{"compound": "AgH6MgRh", "space_group": "#216", "method": "r²SCAN", "calculated band gap [eV]": 2.35}
{"compound": "Au5Cu", "space_group": "#123", "method": "PET-OMat-S (machine-learned potential)", "volume [Å³/atom]": 16.9}
{"compound": "Al3Nb2V", "space_group": "#12", "method": "HSE", "density of states within about 0.4 eV of the Fermi level [states/eV per atom]": 0.425, "shear modulus (Hill average) [GPa]": 65.52, "Young's modulus (Hill average) [GPa]": 172.3, "highest zone-centre vibration of the computed cell [cm⁻¹]": 332.3, "Poisson's ratio (Hill average)": 0.315, "longitudinal speed of sound in a polycrystal [km/s]": 6.592}
{"compound": "S4Se2Sn3", "space_group": "#12", "method": "LDA", "bulk modulus [GPa]": 39}